Formula; Theory; Remark; Reaction threshold energy from thermochemistry at 0 K [eV]
electron ionization of gaseous TaF5(OH2) with neutral loss of TaF5 to leave H2O⁺ and 2 free electrons; ωB97M-V//ωB97X-D3(BJ); not checked against measurements; 13.40